First-principles data

GaSb (110), 6.6 Å thick; PBE; electron affinity 4.47 eV; vs measured: electron affinity 4.06 eV (single crystal, (110) face, photoelectric threshold minus gap)
α-TiNBr (space group Pmmn), sheet, 2 layers; PBE+D3(BJ); electron affinity 5.62 eV
ordered Ga0.5Al0.5P (100) (space group P-4m2, No. 115), 17.5 Å thick; PBEsol; electron affinity 4.36 eV
InP, (110) film, ~8 Å thick, outermost P replaced by N; HSE06 (remark: doubtful: the step to a band edge, which was taken from another method's bands, may not hold here); electron affinity 4.85 eV